DFT results

Q: What does r2SCAN give for MgAm2(BO3)2 (C2/m)?
A: The average atomic basin volume of magnesium from Bader analysis is 4.6 Å³, the average atomic basin volume of americium from Bader analysis is 19.4 Å³, the average atomic basin volume of boron from Bader analysis is 1.6 Å³ and the average atomic basin volume of oxygen from Bader analysis is 13.2 Å³.

Task: estimate the r2SCAN result for Al$_{5}$ZnV$_{6}$ (No. 71).
Answer: magnetic moment per atom 0.0 μB per atom

Task: estimate the r2SCAN result for AuPt$_{2}$Sr$_{3}$ (No. 65).
Answer: bulk modulus B 54 GPa

Task: estimate the r2SCAN result for GaPt$_{3}$Y$_{2}$Si$_{4}$ (No. 115).
Answer: 4d-projected electron count per Y site in the occupied bands 2.2, occupied Y 4d band centre relative to E$_{F}$ -3.01 eV, 5d-projected electron count per Pt site in the occupied bands 8.9, occupied Pt 5d band centre relative to E$_{F}$ -4.75 eV, 4s-projected electron count per Ga site in the occupied bands 1.0 and occupied Ga 4s band centre relative to E$_{F}$ -7.95 eV

Task: estimate the r2SCAN+rVV10 result for GaLa$_{4}$AsSe$_{2}$ (No. 10).
Answer: mean imaginary part of the interband dielectric function from 800 to 2500 nm 20

Q: What does r2SCAN give for Bi$_{2}$TlO$_{4}$Cl (No. 123)?
A: The average Bader charge of Tl is 1.70 e, the average Bader charge of Bi is 1.88 e, the average Bader charge of Cl is -0.78 e and the average Bader charge of O is -1.17 e.

Q: What does r2SCAN+U give for NiBa$_{2}$F$_{6}$ (No. 164)?
A: The electron density-of-states effective mass is 25 m_e, the conduction band effective density of states N$_{c}$ at room temperature is 3.2e+21 per cm³, the CB1–CB2 separation within the CBM spin channel is 0.00 eV, the effective mass of holes is 21 m_e, the density-of-states mass m$_{d}$* for holes is 18 m_e and the effective valence band density of states (300 K) is 1.9e+21 per cm³.

Task: estimate the r2SCAN+rVV10 result for MgRbCs$_{2}$Cl$_{5}$ (No. 71).
Answer: 5p-projected electron count per Cs site in the occupied bands 6.0, band center ε_5p − E$_{VBM}$ of occupied Cs states -6.30 eV, 4p-projected electron count per Rb site in the occupied bands 6.0, band center ε_4p − E$_{VBM}$ of occupied Rb states -8.75 eV, 3p-projected electron count per Cl site in the occupied bands 5.8 and band center ε_3p − E$_{VBM}$ of occupied Cl states -1.00 eV

Task: estimate the r2SCAN result for Ba$_{2}$GeSi (No. 38).
Answer: density of states at the Fermi energy 0.24 per eV per atom

Q: What does r2SCAN give for PdCa (No. 62)?
A: The elastic tensor component C$_{11}$ is 64.3 GPa, the elastic tensor component C$_{12}$ is 45.9 GPa, the elastic tensor component C$_{13}$ is 33.3 GPa, the elastic tensor component C$_{22}$ is 79.9 GPa, the elastic tensor component C$_{23}$ is 50.6 GPa and the elastic tensor component C$_{33}$ is 84.5 GPa.

Task: estimate the r2SCAN result for Hf$_{5}$ScC$_{6}$ (No. 12).
Answer: free-carrier plasma energy without interband screening 4.48 eV, lowest plasmon excitation energy 16.07 eV, plasmonic quality factor −ε$_{1}$/ε$_{2}$ at 633 nm 0.14, percentage of solar radiation absorbed by an opaque slab 46 %, T$_{vis}$ of a 10 nm film 38 % and hyperbolic bandwidth 0.00 eV

Q: What does r2SCAN give for In$_{3}$ZnSr$_{2}$ (No. 8)?
A: The heat of formation is -0.5 eV per atom.

Q: What does r2SCAN+U give for AlCeK$_{2}$Si$_{4}$O$_{12}$ (No. 15)?
A: The Pugh ratio (K/G) is 1.59, the longitudinal wave velocity is 5.46 km s⁻¹, the transverse sound velocity is 3.19 km s⁻¹, the average elastic wave velocity v$_{m}$ is 3.54 km s⁻¹, the Debye characteristic temperature is 423 K and the minimum phonon thermal conductivity is 1.1 W/mK.

Q: What does r2SCAN+rVV10 give for PtRhBa$_{2}$ (No. 160)?
A: The rhodium site moment is 0.05 Bohr magnetons.

Q: What does r2SCAN+U give for Li3NiIn2O6 (C2/m)?
A: The hull distance is 47 meV per atom and the D$_{calc}$ is 5.58 g/cc.

Q: What does r2SCAN+rVV10 give for Rb3Li3As2 (R-3m)?
A: The calculated minimum vertical gap between the valence and conduction bands is 1.60 eV.

Task: estimate the r2SCAN result for SnCu$_{2}$Ni$_{5}$ (No. 139).
Answer: heat of formation 0.0 eV per atom

Q: What does r2SCAN+U give for Ca2CrRuO6 (P21/c)?
A: The calculated bandgap is 0.9 eV.

Task: estimate the r2SCAN result for Ga$_{3}$Co$_{3}$Ge (No. 166).
Answer: imaginary dielectric function ε$_{2}$ (interband only) at 3 eV 7.1 and imaginary dielectric function ε$_{2}$ (interband only) at 5 eV 14

Task: estimate the r2SCAN result for Al$_{2}$Pt$_{2}$Ca (No. 139).
Answer: maximum ρλ over the transport axes 20.5 ×10⁻¹⁶ Ω m²

Task: estimate the r2SCAN result for Ca2NiPtN (P4/mmm).
Answer: rigidity modulus 50.3 GPa, E-modulus 128 GPa, Poisson's ratio σ 0.27, D$_{calc}$ 6.67 g/cc, hydrostatic bulk modulus 88.7 GPa and elastic anisotropy (universal index) 0.92

Task: estimate the r2SCAN+rVV10 result for Sn$_{2}$TeSe (No. 26).
Answer: hull distance 21 meV per atom, cohesive energy 3.39 eV per atom, D$_{calc}$ 6.17 g/cc and ΔH$_{f}$ (incl. SOC) -0.349 eV per atom

Q: What does r2SCAN give for L11 PtCo?
A: The imaginary dielectric function ε$_{2}$ (interband only) at 3 eV is 13 and the imaginary dielectric function ε$_{2}$ (interband only) at 5 eV is 6.7.

Task: estimate the r2SCAN+rVV10 result for Sc$_{2}$Rb$_{2}$Sb$_{2}$S (No. 139).
Answer: 5p-projected electron count per Sb site in the occupied bands 4.3, occupied Sb 5p band centre relative to E$_{F}$ -1.65 eV, 3p-projected electron count per S site in the occupied bands 4.8 and occupied S 3p band centre relative to E$_{F}$ -4.67 eV

Task: estimate the r2SCAN+U result for NiTi2O2(PO4)2 (P21/c).
Answer: absolute value of the nuclear quadrupole coupling constant of titanium 31.4 MHz, highest Ti NQR frequency 6.64 MHz, electric field gradient V$_{zz}$ at P 0.70 ×10²¹ V/m² and phosphorus electric field gradient (EFG) asymmetry parameter 0.23

Q: What does r2SCAN+U give for RhPt$_{2}$CuO$_{6}$ (No. 65)?
A: The maximum ρλ over the transport axes is 57.5 ×10⁻¹⁶ Ω m² and the charge-current spin polarization P$_{j}$ is -13 %.

Q: What does r2SCAN give for SnCu$_{5}$Th (No. 62)?
A: The electric field gradient V$_{zz}$ at Th is 1.88 ×10²¹ V/m², the thorium electric field gradient (EFG) asymmetry parameter is 0.96, the absolute value of the nuclear quadrupole coupling constant of thorium is 142 MHz, the highest Th NQR frequency is 37.7 MHz, the electric field gradient V$_{zz}$ at Sn is -8.76 ×10²¹ V/m² and the tin electric field gradient (EFG) asymmetry parameter is 0.08.

Q: What does r2SCAN give for Y4Pd15Sn (P4/mmm)?
A: The average Bader charge of Y is 1.74 e, the average Bader charge of Pd is -0.52 e and the average Bader charge of Sn is 0.88 e.

Task: estimate the r2SCAN result for Ga$_{3}$In$_{2}$P$_{3}$S$_{3}$ (No. 25).
Answer: volume per atom 23 Å^3/atom

Task: estimate the r2SCAN result for Zn$_{8}$Ag$_{3}$Y (No. 156).
Answer: hyperbolic bandwidth 0.00 eV and mean imaginary part of the interband dielectric function from 800 to 2500 nm 55

Q: What does r2SCAN give for Nb5Ga (Cmmm)?
A: The average atomic basin volume of niobium from Bader analysis is 17.4 Å³ and the average atomic basin volume of gallium from Bader analysis is 18.1 Å³.

Task: estimate the r2SCAN result for CsRb2GeF7 (P4/mbm).
Answer: hull distance 0.0 meV per atom, cohesive energy 4.10 eV per atom and D$_{calc}$ 4.30 g/cc